DFT results

According to SCAN+rVV10, Po2 Rb3 Se2 Ta1(110) (No. 42) (8.5 Å thick film) has an electron affinity of 3.03 eV.